First-principles data

compound; space group; functional; result
InGa5As6; P31m, #157; PET-OMAD-S (machine-learned potential); "elastic constant C44 30.37 GPa; Poisson's ratio (Hill average) 0.263; Vickers hardness (empirical estimate) 5.267 GPa; longitudinal speed of sound in a polycrystal 4.499 km/s; transverse speed of sound in a polycrystal 2.551 km/s; elastic Debye temperature 294.5 K"
Rb2AsBr5; I4mm, #107; PET-OMat-S (machine-learned potential); "elastic constant C44 4.96 GPa; highest zone-centre vibration of the computed cell 265.1 cm⁻¹; Poisson's ratio (Hill average) 0.274; longitudinal speed of sound in a polycrystal 2.071 km/s; transverse speed of sound in a polycrystal 1.156 km/s; elastic Debye temperature 112.5 K"
Pb2CGe; P63mc; PET-MAD-S 1.6 (machine-learned potential); "elastic constant C44 23.35 GPa; Poisson's ratio (Hill average) 0.312; longitudinal speed of sound in a polycrystal 3.256 km/s; transverse speed of sound in a polycrystal 1.704 km/s; elastic Debye temperature 193.4 K"
Ca2PCl; R-3m, #166; PET-OMat-S (machine-learned potential); "elastic constant C44 15.28 GPa; Poisson's ratio (Hill average) 0.255; longitudinal speed of sound in a polycrystal 5.072 km/s; transverse speed of sound in a polycrystal 2.908 km/s; elastic Debye temperature 325.2 K"
Cd4ZnSeTe4; R3m, #160; Stillinger-Weber (force field); "elastic constant C44 18.85 GPa; Poisson's ratio (Hill average) 0.300; longitudinal speed of sound in a polycrystal 3.610 km/s; transverse speed of sound in a polycrystal 1.929 km/s; elastic Debye temperature 203.2 K"
Sr2CaSbBr3; P4/mmm, #123; PET-OMAD-S (machine-learned potential); "elastic constant C44 11.30 GPa; Poisson's ratio (Hill average) 0.254; longitudinal speed of sound in a polycrystal 3.665 km/s; transverse speed of sound in a polycrystal 2.105 km/s; elastic Debye temperature 212.9 K"
Sc2PBi; P63/mmc; PET-OMAD-S (machine-learned potential); "elastic constant C44 61.84 GPa; Poisson's ratio (Hill average) 0.294"
Ba2MgPd; R3m, #160; MACE-MPA-0 (machine-learned potential); "elastic constant C44 5.03 GPa; Poisson's ratio (Hill average) 0.341; longitudinal speed of sound in a polycrystal 2.216 km/s; transverse speed of sound in a polycrystal 1.090 km/s; elastic Debye temperature 105.5 K"
KRbAu2; P4/mmm, #123; DFT (PBEsol); "elastic constant C44 11.91 GPa; Poisson's ratio (Hill average) 0.331; longitudinal speed of sound in a polycrystal 1.955 km/s; transverse speed of sound in a polycrystal 0.982 km/s; elastic Debye temperature 104.7 K"
AgNaCu2Se2; P-3m1; PET-OMat-S (machine-learned potential); "elastic constant C44 8.38 GPa; Poisson's ratio (Hill average) 0.379; longitudinal speed of sound in a polycrystal 3.189 km/s; transverse speed of sound in a polycrystal 1.410 km/s; elastic Debye temperature 176.8 K"
ZnIn2SiO6; R3, #146; MACE-MPA-0 (machine-learned potential); "elastic constant C44 39.93 GPa; Poisson's ratio (Hill average) 0.265; longitudinal speed of sound in a polycrystal 5.230 km/s; transverse speed of sound in a polycrystal 2.955 km/s; elastic Debye temperature 439.1 K"
TiSi2C3; P6_3mc, #186; PET-MAD-S 1.6+D3(BJ) (machine-learned potential); "elastic constant C44 77.27 GPa; Poisson's ratio (Hill average) 0.246; longitudinal speed of sound in a polycrystal 10.16 km/s; transverse speed of sound in a polycrystal 5.893 km/s; elastic Debye temperature 873.0 K"
Y3CuZn2; P4/mmm, #123; MACE-MPA-0 (machine-learned potential); "elastic constant C44 41.25 GPa; Poisson's ratio (Hill average) 0.276; longitudinal speed of sound in a polycrystal 4.284 km/s; transverse speed of sound in a polycrystal 2.382 km/s; elastic Debye temperature 280.5 K"
AgNi2In; P6_3/mmc, #194; SevenNet-0 (machine-learned potential); "elastic constant C44 15.63 GPa; Poisson's ratio (Hill average) 0.418; longitudinal speed of sound in a polycrystal 3.873 km/s; transverse speed of sound in a polycrystal 1.456 km/s; elastic Debye temperature 197.7 K"
LaRh2Zn2B; P4/mmm, #123; MACE-MPA-0 (machine-learned potential); "elastic constant C44 49.47 GPa; Poisson's ratio (Hill average) 0.280; longitudinal speed of sound in a polycrystal 4.934 km/s; transverse speed of sound in a polycrystal 2.727 km/s; elastic Debye temperature 352.9 K"
Fe7Ga; I4/mmm; MACE-MPA-0 (machine-learned potential); "elastic constant C44 121.0 GPa; Poisson's ratio (Hill average) 0.305; longitudinal speed of sound in a polycrystal 6.069 km/s; transverse speed of sound in a polycrystal 3.212 km/s; elastic Debye temperature 465.7 K"